At the r²SCAN + one-dimensional multiphonon theory with HSE06 coupling level, a lithium interstitial defect paired with substitutional platinum in diamond cubic elemental silicon (total magnetic moment 1 μB for q = 0 and 2 μB for q = -1) (remark: the spin is unsure; the carrier changes its orbital on the way; such values missed their lab check badly, and real capture can be far faster) shows a σn (direct multiphonon, 300 K, q = 0) of 8.1e-16 cm².
According to r²SCAN+rVV10//rev-vdW-DF2, the decomposition of SiH₃CH₃* to SiH₂CH₃* + H* over silicon-terminated C54 TiSi₂(111) with additional preadsorbed silicon (8.8 atoms/nm²) (supercell area of 1.36 nm²) (remark: not checked against measurements) has a ΔEr (each adsorbed species calculated separately) of -0.79 eV.
According to r²SCAN+rVV10, (010)-oriented α-MoO₃ with 5.4 HBr/nm² adsorbed on a previously adsorbate-free surface (1.29 nm² supercell) (remark: a rebuilt layer, which a real surface needn't reach; from a provisional projection; the slab may be too thin) has an avg. ICOHP (O–Mo back bonds, intact), before modification, surface O binding 1 added H of -5.21 eV and a ⟨ICOHP⟩ of intact O–Mo backbonds, after modification, surface O with 1 added H of -5.00 eV.
At the ωB97M(2) with measured sublimation enthalpies level, the reaction Pt(acac)2(g) → Pt(s) + 3 C2H4(g) + 4 CO(g) + H2(g) (acac: acetylacetonate) (remark: the same calculation in ωB97M-V missed its lab check) shows an enthalpy change of the reaction at 298 K of 3.61 eV.
At the DFT (r2SCAN) level, K on Ru's site in RuSi (Pm-3m) (remark: not checked against measurements; may not be converged with the cell's size) shows a solution energy of K relative to bulk K and bulk Ru of 8.22 eV.
At the ωB97M-V/C-PCM//B3LYP-D4 level, the oxidative attack of Br₂ on the Ga–P bond of the Ga(OH)₂(H₂O)–PH₂ cluster model of GaP in water (extra explicit H2O: 3, etchant: 1 mol/L, reaction type: multistep oxidation) (remark: this method missed its lab check; includes the metal's uptake of water; the metal may hold too few waters) shows a Gibbs energy of the intermediate relative to the separated reactants (with the bond whole and no new group other than water on the metal after the oxidant has split, 25 °C) of -173.3 kJ/mol.
According to B3LYP-D4/C-PCM with 12 explicit outer waters, the [Sr(H₃SiO₄)(OH)(H₂O)₅] species in an aqueous medium (square antiprismatic, singlet, ligand bound by 1 O and 1 OH, protonated at O ×2 and coordinated O; ligand, in any protonation state: silicate) has a mean strontium–ligand oxygen bond length of 2.554 Å, a mean bond length from Sr to the ligand's OH of 2.811 Å, an average strontium–hydroxide bond distance of 2.619 Å, an average Sr–OH₂ bond length of 2.663 Å, a number of hydrogen bonds donated to outer-sphere water molecules of 9 and a count of accepted hydrogen bonds from outer-sphere water of 8.
According to DD-PBE0 on HSE06 geometries, a lithium interstitial defect paired with aluminum replacing silicon in quartz (silicon dioxide) (P3₂21) (charge -1, spin 1/2, about C1 symmetry, nucleus: Si with 4 O at 1.63 to 1.70 Å and 1 Li at 2.62 Å, 2.65 Å from the atom with the most spin) (remark: this charge is never the stable one) has a spin-up minus spin-down electron count in the atom's Voronoi cell of 0.189 electrons.
According to r²SCAN (VASP), lithium interstitial at a coherent twin boundary (CTB) lying on (111) in cubic BAs (boron monoarsenide) (F4̄3m) (rotation twin, q = +1) (remark: not checked against measurements; uncertain by about 0.005 eV from the potential step across the fault) has a minimum segregation energy over sites in the planar fault, for the side of the polar fault on which the defect has the lower energy, negative if bound to the fault of 0.015 eV and a dopant segregation energy at the most favorable site near the fault, taken from the side of the polar fault with the lower dopant energy, negative values meaning segregation is favored of -0.001 eV.
At the r²SCAN on r²SCAN+rVV10 geometries level, a Ti atom (in C6H18N3Ti; bonded to 3 N, and to Si of the surface) of the adsorbed product of the step Si-H* + Ti(NMe2)4 → Si-Ti(NMe2)3* + HNMe2 on H:Si₀.₅Ge₀.₅(100)-(2×1) with both atoms of every dimer singly H-terminated (adsorbate coverage of 0.82 per nm²) (remark: one random arrangement of the alloy; the product may have lower forms) shows a ground-state Bader charge of Ti of 1.88 e, a Bader charge of Ti with the core hole (hole charge included) of 1.53 e and an adsorbate's uptake of Bader electrons in response to core ionisation (overstates the charge transfer) of 0.49.
At the LAK on r²SCAN geometries level, an O atom (neighbours In at 2.13 Å (which has 5 O), In at 2.16 Å (5 O), In at 2.23 Å (6 O), In at 2.27 Å (6 O); 2.84 Å from the defect) at an O vacancy (charge 0; the missing O was bonded to 1 In, 1 Ga and 1 Zn; nearest metals Ga at 1.7 Å, Zn at 1.7 Å, In at 2.2 Å, In at 3.0 Å and Zn at 3.3 Å) in non-crystalline In–Ga–Zn oxide with [In]:[Ga]:[Zn] = 2:1:3 (remark: such values missed their lab check; a learned potential made the glass) shows an electric quadrupole coupling constant C_Q of the O-17 nucleus of 2.40 MHz and a quadrupole asymmetry parameter η of 0.45.
At the B3LYP-D4/C-PCM level, the second transition state of Si-O bond rupture in the wet etching of SiO₂ by aqueous OH⁻ (cluster model SiF₃-OSiH₃) (2 further explicit waters, etchant at 1 mol/L, associative path; at this point: Si-O forms) shows a distance between the central Si and the leaving O of 1.677 Å, a magnitude of the unstable-mode frequency of 59 cm-1, a Si-O distance (forming bond) of 2.529 Å and an angle of the bond being formed to the leaving-group bond of 176 °.
According to RPBE + transition-state theory with a kT/h prefactor, the near-interface indium dangling bond (backed by two phosphorus atoms and one oxygen atom) in a stack of Al₂O₃ on indium-terminated InP(001) (0.4 Å into the InP from interface 2, the lower cation-terminated (001) face of InP against Al2O3, total charge 0, reaction: In-H + H′2 → In-H′ + HH′) (remark: one path at one site in one model; not checked against measurements) has a log10 of the ZPE-corrected forward rate constant in s⁻¹ at 125 °C of 5.0 and a log10 of the ZPE-corrected forward rate constant in s⁻¹ at 400 °C of 8.5.
At the DFT (r2SCAN) level, a single interstitial Ni atom in a-As₂Se₃ (total cell charge +1, mean over cells of the lowest-energy site) (remark: a learned potential made the glass; the guest binds to a flaw of the glass in some cells) shows a QTAIM charge of Ni of 0.46 e and a total magnetization of 1 Bohr magnetons.
According to PBEsol at r²SCAN's lattice, sodium replacing cadmium paired with chlorine replacing tellurium in zincblende cadmium(II) telluride (charge 0, C3v symmetry, local vibrational mode: the highest of 2, shared by the defect's Cl and Na) (remark: the cell may be too small) has an ω_harm (64-site cell, 1 k-point) of 187 cm-1.
According to DFT (r2SCAN), Si on In's site next to a vacancy of In in CuAu-I ordered InGaAs2 (P-4m2) (an ordered alloy, in its lowest form at each charge) (remark: not checked against measurements) has a relaxation volume ΔV_rel of the -2 charge state, Fermi energy at the valence band edge of -41.1 Å3, a relaxation volume for q = -2, EF at the CBM of -71.9 Å3, a biaxial strain coefficient of the formation energy ((001) plane, tensile strain positive) in charge state -2, Fermi energy at the valence-band maximum of 227 meV/%, a minimum strain derivative of the defect formation energy over orientations, uniaxial tension along [100] of the tetragonal cell, charge state -2, Fermi level at the VBM of 104 meV/% and a maximum strain derivative of the defect formation energy over orientations, uniaxial tension along [100] of the tetragonal cell, charge state -2, Fermi level at the VBM of 119 meV/%.
At the HSE06 ΔSCF on r²SCAN+rVV10 geometries level, an O atom (bonded to H and C, and to Zn of the surface; donating an H bond to O) of intact adsorbed hexafluoroacetylacetone (enol) on hydroxylated wurtzite ZnO(0001), with 5.6 bridging OH per nm² (coverage 0.92 per nm²) (remark: its lab check passed, but had no case like this; the slab has an unscreened polarization field; the slab's own field lowers the top's lines by roughly 0.2 eV against the substrate's; a bond of the surface opens) shows a binding energy Eb of the oxygen 1s level with respect to the vacuum level of the surface without adsorbates (calibrated to one measured line) of 535.97 eV and an O 1s relative binding energy (substrate line set to zero) of 2.85 eV.
According to hybrid DFT (HSE06), Pt on Zr's site in monoclinic ZrO2 (P21/c) (charge -3, spin 1/2, about C1 symmetry, nucleus: O with 1 Pt at 2.03 Å and 3 Zr at 2.07 to 2.23 Å, 2.03 Å from the atom with the most spin) (remark: this charge is never the stable one) has a ¹⁷O principal hyperfine coupling constant (smallest in magnitude) of -7.08 MHz, an intermediate-magnitude principal value of the ¹⁷O hyperfine tensor of -7.38 MHz, a ¹⁷O principal hyperfine coupling constant (largest in magnitude) of -13.8 MHz and a core correction A1c to the ¹⁷O Fermi-contact hyperfine coupling of 0.81 MHz.
At the r²SCAN on HSE06 geometries level, Zr on Al's site next to interstitial H in wurtzite AlN (P63mc) (charge +1, spin 1/2, about Cs symmetry, nucleus: Al with 4 N at 1.88 to 1.90 Å, 3.63 Å from the atom with the most spin) (remark: this charge is never the stable one) shows a spin-up minus spin-down electron count in the atom's Voronoi cell of 0.005 electrons.
At the HISS level, a gallium vacancy paired with aluminum replacing zinc in monoclinic InGaZnO₄ (indium gallium zinc oxide) (P2/m) (ordered-cation model, N↑ − N↓ equivalent to 1 μB at q = +1 and 0 μB at q = 0) (remark: one charge is never the lowest (negative U); from an extrapolated curve; such barriers missed their lab check, and real ones can be far lower) shows a classical hole capture barrier at charge 0 from the configuration coordinate diagram of 0.07 eV.
According to HSE06 ΔSCF on r²SCAN geometries, an O atom (of a hydroxyl; neighbours Zn at 1.96 Å (which has 4 O), Zn at 2.00 Å (4 O), Zn at 2.21 Å (5 O); H at 0.976 Å; 0.98 Å from the defect) at interstitial H (charge -1; as a hydroxyl; nearest metals Zn at 2.3 Å, Zn at 2.5 Å, Zn at 2.5 Å, Zn at 2.5 Å and In at 2.8 Å) in amorphous In-Zn oxide (In:Zn = 1:5) (remark: a learned potential made the glass; it may ionize in a larger cell; metals trap two of the electrons, and in HSE06 such forms are almost never as stable as charge +1; includes a lasting rearrangement of the glass; without the cell's charged background, about 0.2 eV higher per unit of positive charge) has an O 1s XPS binding energy shift vs. the mean over O atoms in the defect-free film of 1.40 eV.
At the DFT (r2SCAN) level, a Ga atom (neighbours O at 1.86, 1.91 and 1.96 Å; nearest metal In at 3.08 Å; 1.82 Å from the defect) with the most spin in its sphere at an O vacancy with one H 3.7 Å away (charge 0; as H on metal; the missing O was bonded to 3 Ga; the metals nearest to the vacant site are Ga at 1.8 Å, Ga at 1.9 Å, In at 2.7 Å, Ga at 2.9 Å and Ga at 3.8 Å) in a-InGaO (In:Ga = 1:2) (remark: not checked against measurements; a learned potential made the glass; this method's Ga and In couplings were 30 to 70% too small in two measured radicals; the isotropic part lacks core polarization; this form is never the stable one in HSE06) shows an isotropic ⁶⁹Ga hyperfine interaction A_iso of 2625 MHz, a smallest-magnitude principal component of the ⁶⁹Ga HFC tensor of 2561 MHz, a principal ⁶⁹Ga hyperfine coupling constant of intermediate magnitude of 2561 MHz and a principal ⁶⁹Ga HFCC (largest in magnitude) of 2752 MHz.
At the r²SCAN+rVV10 level, tetragonal P42/nmc Hf₀.₅Zr₀.₅O₂ with La and V substituting 9.38% and 9.38% of the cations, respectively (fully relaxed, single Hf₁₃Zr₁₃La₃V₃O₆₄ SQS) (remark: not checked against measurements; the tetragonal cell is distorted, and is tetragonal only on average) shows a polycrystalline bulk modulus in the Hill approximation of 179 GPa and a shear modulus (Voigt–Reuss–Hill average) of 49 GPa.
At the PBE0-D3(BJ)/SMD//B3LYP-D4 level, the wet-etch step in which aqueous F⁻ breaks the Si-Ge bond of the SiGe cluster model SiH₂(OH)-Ge(SiH₃)₃ (explicit solvation by 3 further H2O, 1 mol dm⁻³ etchant, by an associative mechanism) (remark: this method missed its lab check; ωB97M-V's barriers for Ge and SiGe are far above those from measured etch rates) shows a maximum Gibbs energy rise from the reactants or any minimum to a later transition state at 25 °C of 39.2 kJ mol⁻¹ and a log10 of the per-bond transition state theory rate in s⁻¹ at 25 °C in 1 M etchant of 5.9.
According to r²SCAN+rVV10, F₂ on clean β-Si₃N₄(0001) (coverage 0.67 per nm², reacted: split into 2 × F (on Si), 1 F-F bond opened) (remark: not checked against measurements; the surface is metastable, as it has a lower form) has a reactive adsorption energy E_ads vs. gas-phase adsorbate (more negative = stronger binding) of -8.99 eV.
According to PBEsol on HSE06 geometries, magnesium replacing aluminum paired with carbon replacing aluminum in alpha-aluminium oxide (R3̄c) (charge state +1, total spin 1/2, approximate point group C1) has a net unpaired spin on all aluminum atoms combined of 0.00 electrons, a net unpaired spin on all carbon atoms combined of 0.00 electrons, a net unpaired spin on all magnesium atoms combined of 0.00 electrons and a net unpaired spin on all oxygen atoms combined of 1.00 electrons.
At the rev-vdW-DF2 level, Mo(CO)6 adsorbed on bare Al(111) (coverage 0.91 per nm², intact) (remark: the same calculation in r2SCAN+rVV10 missed its lab check; at best metastable, as a reacted form is lower in r2SCAN+rVV10) shows a ΔE_ads (negative means binding) of -0.33 eV.
At the DFT (r2SCAN) level, a Zn atom (with a share of the trapped electrons; neighbours O at 1.90, 1.94 and 2.19 Å; nearest metal In at 2.72 Å; 1.76 Å from the defect) at an O vacancy with one H 3.8 Å away (charge -1; as H on metal; the missing O was bonded to 3 In and 1 Zn; the metals nearest to the vacant site are Zn at 1.8 Å, In at 1.8 Å, In at 2.2 Å, Zn at 2.9 Å and In at 3.2 Å) in a-InZnO (In:Zn = 2:1) (remark: such values missed their lab check; a learned potential made the glass; it may ionize in a larger cell; metals trap two of the electrons, and in HSE06 such forms are almost never as stable as charge +1) shows a ⁶⁷Zn quadrupolar coupling constant C_Q of 26.2 MHz and a quadrupole asymmetry parameter η of 0.66.
According to DFT (r2SCAN), In at an Al site of the [001] Σ5 (310) symmetric tilt grain boundary in θ-CuAl₂ (solute on the Al site 1.6 Å away from the interface plane, boundary area of 0.91 nm² per solute atom) (remark: not checked against measurements) has a solute segregation energy, referenced to a substitutional site in bulk CuAl₂ (negative values favour segregation) of -0.14 eV.
At the rev-vdW-DF2 level, the band of the bend of OH bonded to two Hf (the highest in wavenumber of 4 such; 2 modes per cell) at the reacting site after the step (O)2HfCl2* + H2O → (O)2HfCl(OH)* + HCl (earlier: HfCl4 binds at O-H and loses Cl as HCl, then the grafted group loses Cl as HCl to another O-H) on hydroxylated (1̄11)-oriented monoclinic HfO₂ surface with 2.3 × 10¹⁴ terminal and 2.3 × 10¹⁴ bridging OH per cm² (1.3 nm² surface cell) (remark: not checked against measurements; the product may have lower forms) shows an IR band intensity per simulation cell (electric field along the surface normal) of 1.3 km/mol.
According to a mean-field microkinetic model on RPBE//rev-vdW-DF2 (worse than guessing on published processes), thermal ALD of CoSi₂ on Co/Si-terminated CoSi₂(110) using CoCl₂ and then SiH₃Cl (doses: 10 Pa for 2 s then 100 Pa for 10 s, with 5 s purges) (remark: this model missed its lab check; growth may be false or begin too cold, as the functionals may put it too far downhill; growth from the precursor alone may be false; some by-products' volatility is assumed; saturation is unsure, as dense layers rebuild the surface; self-limited growth; the amount may depend on the film's assumed reach) has a net Co growth per cycle at 200 °C of 9.6 atoms/nm², a net Si growth per cycle at 200 °C of 16 atoms/nm², a net Co growth per cycle at 300 °C of 21 atoms/nm², a net Si growth per cycle at 300 °C of 42 atoms/nm², a net Co growth per cycle at 400 °C of 27 atoms/nm² and a net Si growth per cycle at 400 °C of 54 atoms/nm².
At the hybrid DFT (HSE06) level, C on O's site next to W on Hf's site in HfZrO4 (Pc) (polar orthorhombic phase, Hf and Zr in alternate (001) planes, charge -1, spin 1/2, on the O site with 1 Hf and 2 Zr at a mean 2.11 Å, about C1 symmetry) shows a net unpaired spin on all carbon atoms combined of -0.07 electrons, a net unpaired spin on all hafnium atoms combined of 0.01 electrons, a net unpaired spin on all oxygen atoms combined of 0.20 electrons, a net unpaired spin on all tungsten atoms combined of 0.83 electrons and a net unpaired spin on all zirconium atoms combined of 0.03 electrons.